First-principles data

- bare α-Al2O3(0001), ordered monolayer of the amine C18H39N (R-NH2 → RNH2*, R = octadecyl): optB88-vdW on rev-vdW-DF2 geometries (remark: this kind of calculation missed its lab check) grafting density σ with minimum energy per molecule (σ = 2.56, 3.41 or 5.11) 2.56 molecules/nm²
- Cu(100) (clean surface), ordered monolayer of the phosphonic acid C12H27O3P (R-PO(OH)2 → RPO3* + H2, R = dodecyl): BEEF-vdW on rev-vdW-DF2 geometries (remark: this kind of calculation missed its lab check) grafting density σ with minimum energy per molecule (σ = 3.94, 4.51 or 5.26) 3.94 molecules/nm²
- Ru(0001) (clean surface), ordered monolayer of the amine C12H27N (R-NH2 → RNH2*, R = dodecyl): BEEF-vdW on rev-vdW-DF2 geometries (remark: this kind of calculation missed its lab check) grafting density σ with minimum energy per molecule (σ = 3.97, 4.54 or 5.29) 5.29 molecules/nm²
- Mo(110) (clean surface), ordered monolayer of the phosphonic acid C8H19O3P (R-PO(OH)2 → RPO3* + H2, R = octyl): rev-vdW-DF2 (remark: this kind of calculation missed its lab check) grafting density σ with minimum energy per molecule (σ = 3.58, 4.09 or 4.77) 3.58 molecules/nm²
- clean monoclinic WO3(001), ordered monolayer of the amine C10H6F17N (R-NH2 → RNH2*, R = 1H,1H,2H,2H-perfluorodecyl): rev-vdW-DF2 (remark: this kind of calculation missed its lab check) packing density with the lower energy per molecule (1.84 vs. 3.69) 1.84 molecules/nm²
- clean monoclinic HfO2(-111), ordered monolayer of the sulfonic acid C12H26O3S (R-SO3H → RSO3* + H*, R = dodecyl, H* on a surface anion): r2SCAN+rVV10 on rev-vdW-DF2 geometries (remark: this kind of calculation missed its lab check) packing density with the lower energy per molecule (2.29 vs. 4.58) 2.29 molecules/nm²
- Ag(111) (clean surface), ordered monolayer of the carboxylic acid C9H18O2 (R-COOH → RCOO* + ½ H2, R = octyl): optB88-vdW on rev-vdW-DF2 geometries (remark: this kind of calculation missed its lab check) grafting density σ with minimum energy per molecule (σ = 3.97, 4.63 or 5.56) 5.56 molecules/nm²
- bare GaN(10-10), ordered monolayer of the thiol C18H38S (R-SH → RS* + H*, R = octadecyl, H* on a surface anion): optB88-vdW on rev-vdW-DF2 geometries (remark: this kind of calculation missed its lab check) grafting density σ with minimum energy per molecule (σ = 2.43, 3.04 or 4.06) 4.06 molecules/nm²
- clean TiO2 anatase (101), ordered monolayer of the amine C4H11N (R-NH2 → RNH2*, R = butyl): rev-vdW-DF2 (remark: this kind of calculation missed its lab check) grafting density σ with minimum energy per molecule (σ = 2.58, 3.45 or 5.17) 2.58 molecules/nm²
- α-quartz SiO2(0001) with 9.7 geminal silanols per nm², ordered monolayer of the aminosilane C6H17NSi (O-H* + R-SiMe2(NMe2) → O-SiMe2R* + HNMe2, R = ethyl): rev-vdW-DF2 (remark: this kind of calculation missed its lab check) grafting density σ with minimum energy per molecule (σ = 1.95, 2.44 or 3.25) 1.95 molecules/nm²
- W(110) (clean surface), ordered monolayer of the alkyne C14H26 (R-C≡CH → RCC* + ½ H2, R = dodecyl): rev-vdW-DF2 (remark: this kind of calculation missed its lab check) grafting density σ with minimum energy per molecule (σ = 3.54, 4.04 or 4.72) 3.54 molecules/nm²
- Ir(111) (clean surface), ordered monolayer of the thiol C4H10S (R-SH → RS* + ½ H2, R = butyl): BEEF-vdW on rev-vdW-DF2 geometries (remark: this kind of calculation missed its lab check) grafting density σ with minimum energy per molecule (σ = 3.93, 4.49 or 5.24) 3.93 molecules/nm²
- clean monoclinic ZrO2(-111), ordered monolayer of the phosphonic acid C2H7O3P (R-PO(OH)2 → RPO3H* + H*, R = ethyl, H* on a surface anion): r2SCAN+rVV10 on rev-vdW-DF2 geometries (remark: this kind of calculation missed its lab check; at one density or more, a proton has passed between the heads, so the equation gives their average form; at one density or more, protons moved, so the layer isn't quite the equation's product) packing density with the lower energy per molecule (2.25 vs. 4.51) 2.25 molecules/nm²
- bare Cu2O(111), ordered monolayer of the thiol C12H10S (R-SH → RS* + H*, R = biphenyl-4-yl, H* on a surface anion): rev-vdW-DF2 (remark: this kind of calculation missed its lab check; a non-stoichiometric surface may be more stable; at one density or more, the molecules pull a cation off the surface, and may etch it; at one density or more, includes a rearrangement of the surface) packing density with the lower energy per molecule (3.23 vs. 4.84) 3.23 molecules/nm²
- bare TiN(100), ordered monolayer of the phosphonic acid C4H11O3P (R-PO(OH)2 → RPO3* + H2, R = butyl): BEEF-vdW on rev-vdW-DF2 geometries (remark: this kind of calculation missed its lab check) grafting density σ with minimum energy per molecule (σ = 3.2, 3.74 or 4.48) 3.20 molecules/nm²
- Au(111) (clean surface), ordered monolayer of the alkyne C20H38 (R-C≡CH → RCC* + ½ H2, R = octadecyl): r2SCAN+rVV10 on rev-vdW-DF2 geometries (remark: this kind of calculation missed its lab check; without the herringbone reconstruction) grafting density σ with minimum energy per molecule (σ = 3.92, 4.58 or 5.49) 3.92 molecules/nm²
- Co(0001) (clean surface), ordered monolayer of the phosphonic acid C11H25O3P (R-PO(OH)2 → RPO3H* + ½ H2, R = undecyl): optB88-vdW on rev-vdW-DF2 geometries (remark: this kind of calculation missed its lab check) grafting density σ with minimum energy per molecule (σ = 3.17, 3.81 or 4.76) 4.76 molecules/nm²